First-principles data

The reaction Hf(NMe2)4 → Hf(NMe2)3* + NMe2* (Hf(NMe2)4 = tetrakis(dimethylamido)hafnium) at a full inhibitor layer of hexamethyldisilazane (bound by SiMe3(NHSiMe3) → Si2C6H18N* + ½ H2; 1.9 per nm²) on pristine Ru(0001) (1.57 nm² of surface per supercell) was studied in optB88-vdW//r2SCAN+rVV10 (remark: not checked against measurements; an unconfirmed saddle; the inhibitors move aside, over an unknown barrier), where its transition-state energy relative to the separated reactants equals 0.51 eV, its activation energy E_a referenced to the adsorbed state equals 1.34 eV and its E_TS(inhibited) − E_TS(uninhibited), each at its best site equals 3.07 eV.
Within ωB97M-V//r2SCAN+rVV10, the reaction HfI4 → HfI3* + I* on a-Si3N4 surface bearing 4.3 NH2 groups and 4.3 NH groups per nm² (1.16 nm² of surface per supercell) (remark: r2SCAN+rVV10 missed its lab check on barriers; its edge-sharing tetrahedra may be unusually reactive; one patch of a glass that a learned potential made; the saddle may be that of another motion; the slab has a lower form) is found to have a transition-state energy relative to the separated reactants of -0.69 eV.